Formula  Symmetry  Theory  G [GPa]  Young's modulus [GPa]
hafnium molybdenum silicide (HfMoSi)  Pnma, orthorhombic  DFT (r2SCAN)  113  285
Ba2AsI  R-3m  r2SCAN+rVV10  16  40
spinel CdY₂Se₄  Fd3̄m, cubic  r2SCAN+rVV10  19  51
Heusler SnMnCu₂  -  DFT (r2SCAN)  30  83